Calculated properties

PET-OMat-S (machine-learned potential) run on Ag-Ga compound Ag₄Ga (I-42m) finished: C11 = 54.96 GPa, C12 = 89.83 GPa, C13 = 67.78 GPa, C33 = 92.05 GPa, C44 = -7.80 GPa
PET-MAD-S 1.6 (machine-learned potential) run on Ruddlesden–Popper Nb₂SrLi₂O₇ (I4/mmm), +1% (001) biaxial strain, out-of-plane dimension fixed finished: elastic strain energy = 2.877 meV/atom, mean in-plane stress (negative in compression) = 3.837 GPa
WC run on Ti₄AlN₃ (titanium aluminum nitride) (P6₃/mmc), +3% (10-10) biaxial strain finished: theoretical E_g = 0.0 eV; vs lab value: unstrained Ti4AlN3 (P63/mmc): band gap = 0 eV (a metal, no gap)
WC run on Al₂In₂SbAs₃ (Cmmm) finished: density of states within about 0.2 eV of the Fermi energy = 0.485 states/eV per atom